Simulation summary

## Ca4MgCu [F-43m]
r²SCAN results
energy of formation: -0.06 eV/atom

## Ca2 Se3 Y1 [P3̄m1]
r2SCAN+rVV10 results
energy of formation: -2.23 eV/atom

## Cr1 Fe1 O3 [R3̄]
r2SCAN+U results
energy of formation: -2.03 eV/atom

## ZrV2N [P4/nmm]
r²SCAN results
energy of formation: -0.98 eV/atom

## Ba1 Mg1 O6 Sr1 Te1 [F4̄3m]
HSE06 results
energy of formation: -2.33 eV/atom

## Li3 O4 Ta1 [P2/c]
r2SCAN+rVV10 results
energy of formation: -2.74 eV/atom

## Ag1 Hf2 N1 [Cmcm]
r²SCAN results
energy of formation: -1.00 eV/atom

## Al3 Cu1 Dy2 [R3̄m]
r²SCAN results
energy of formation: -0.52 eV/atom